Computed values

Task: estimate the PBEsol result for a sheet of GdI3.
Answer: net magnetization 1.75 μ_B/atom

Q: What does PET-OMat-S (machine-learned potential) give for Mn4As3 (space group #12) (remark: not the ground state)?
A: The V/N is 15.1 A^3/atom.